Simulation summary

Q: What does BEEF-vdW on rev-vdW-DF2 geometries give for an ordered monolayer of the thiol C11H25NS (R-SH → RS* + ½ H2, R = 11-aminoundecyl) on clean Cu(111) (coverage 5.21 molecules nm⁻², 2 per surface cell) (remark: not checked against measurements; without the metal adatoms that real thiolates bind)?
A: The monolayer formation energy per molecule from the uncoated substrate and the vapor (negative values favorable) is -1.29 eV.

Task: estimate the r2SCAN+rVV10 result for a 5-layer stack of WS2 in AbA BcB CaC AcA BaB stacking (site order: bottom to top, uppercase = anion).
Answer: interlayer spacing between layers 1 and 2 from the bottom (nearest atomic planes) 3.127 Å, interlayer spacing between layers 2 and 3 from the bottom (nearest atomic planes) 3.118 Å, interlayer spacing between layers 3 and 4 from the bottom (nearest atomic planes) 3.126 Å and interlayer spacing between layers 4 and 5 from the bottom (nearest atomic planes) 3.127 Å